Calculated properties

## TiN
LAK results
remark: not checked against measurements
areal ballistic conductance for transport normal to the (001) plane: 1.13 ×10¹⁵ S/m²
areal ballistic conductance for transport normal to the (110) plane: 1.26 ×10¹⁵ S/m²
areal ballistic conductance for transport normal to the (111) plane: 1.32 ×10¹⁵ S/m²
mean ballistic G/A, averaged over all planes: 1.25 ×10¹⁵ S/m²